Crystal	Space group	Method	Remark	Result
monoclinic NbHf2Te6	C2/m	rVV10	-	ΔEf -0.6 eV per atom
monoclinic Mo2S3	P2_1/m	GFN1-xTB (tight binding)	doubtful: it relaxed to a cell whose proportions differ from the given one's by over 8%	D(E) averaged from about 0.2 eV below to about 0.2 eV above EF 0.284 states/eV per atom